Computed values

NaAlSi in P4/nmm
functional: DFT (LDA)
formation energy: -0.09 eV per atom

NbPSe in #129
functional: PET-OMat-S (machine-learned potential)
formation energy: -0.61 eV per atom

MgSc₂Co in #123
functional: DFT-HSE06
formation energy: -0.37 eV per atom

CaH₂Se₂ in #164
functional: r²SCAN+rVV10
formation energy: -0.87 eV per atom